First-principles data

Sb₂AsPS₈, sheet; r2SCAN+D4; computed energy band gap: 1.19 eV